Q: What does optB88-vdW//rev-vdW-DF2 give for Al(CH3)Cl2(a) → AlCl2(a) + CH3(a), CoAl(110), Al/Co termination (remark: this method puts whole depositions too far uphill)?
A: The ΔE$_{r}$ (each adsorbed species calculated separately) is -0.21 eV.

Q: What does rev-vdW-DF2 on r2SCAN+rVV10 geometries give for the reaction Nb-O + H2O → Nb-OH + H-O of one molecule with one Nb-O bond in Nb$_{2}$O$_{5}$ in the amorphous state (typical-bond average, N = 3) (remark: the same calculation in r2SCAN+rVV10 missed its lab check on reaction energies; a learned potential made the glass; the search is unsure in glasses with a metal; at some sites the attacked bond doesn't fully break)?
A: The product-state energy with the free molecule plus empty glass as the zero of energy (negative = more stable) is -0.12 eV.

Q: What does RPBE//rev-vdW-DF2 give for *SiH$_{2}$N(C(CH$_{3}$)(NCH$_{3}$))(CH$_{3}$) → *Me-amd + *SiH$_{2}$ over Ir(111) (Me-amd: N,N'-dimethylacetamidinate) (remark: not checked against measurements)?
A: The ΔE$_{r}$ (each adsorbed species calculated separately) is -0.66 eV.

Task: estimate the RPBE//rev-vdW-DF2 result for the N-transfer step from adsorbed HCN to the Ni(111) surface, HCN* → CH* + N* (remark: not checked against measurements).
Answer: ΔE$_{r}$ (each adsorbed species calculated separately) 0.07 eV

Task: estimate the ωB97M-V//r2SCAN+rVV10 result for the ligand transfer F* + Ga(CH3)3 → CH3* + GaF(CH3)2, which hands CH3 to a top Al atom (originally bonded to 3 O and 3 F) on fluorinated α-Al2O3(0001), with 15.3 F per nm² (1.37 nm² cell) (remark: not checked against measurements; other bonds change too).
Answer: energy of the separated products relative to the separated reactants 1.58 eV, ΔE from separated reactants to adsorbed products, prior to desorption 0.75 eV and desorption energy (E$_{des}$) of the gas-phase product 0.83 eV

Task: estimate the r2SCAN+rVV10//rev-vdW-DF2 result for the H-transfer step from adsorbed SiHCl$_{3}$ to the Mo(111) surface, SiHCl$_{3}$* → SiCl$_{3}$* + H* (remark: not checked against measurements).
Answer: ΔE$_{r}$ (each adsorbed species calculated separately) -2.68 eV

Q: What does rev-vdW-DF2 give for the H-transfer step from adsorbed CH$_{2}$NH$_{2}$ to the Ru(10$\bar{1}$5) surface, CH$_{2}$NH$_{2}$* → CH$_{2}$NH* + H* (remark: not checked against measurements)?
A: The ΔE$_{r}$ (each adsorbed species calculated separately) is -0.28 eV.

Task: estimate the HSE06-D3(BJ)//r2SCAN+rVV10 result for the reaction [C2H3O2]* + Hf(NMe2)4 → NMe2* + [C2H3O2]Hf(NMe2)3 (Hf(NMe2)4 = tetrakis(dimethylamido)hafnium) at a full inhibitor layer of acetic acid (bound by AcOH + NH2* → C2H3O2* + NH3; 4.3 per nm²), less one molecule per cell, on amorphous Si$_{3}$N$_{4}$ film surface with NH$_{2}$ and NH site densities of 4.3 and 4.3 nm⁻², respectively (in-plane cell area 1.16 nm²) (remark: not checked against measurements; its edge-sharing tetrahedra may be unusually reactive; one patch of a glass that a learned potential made; the slab has a lower form).
Answer: reaction energy to the adsorbed products, relative to the separated reactants -1.75 eV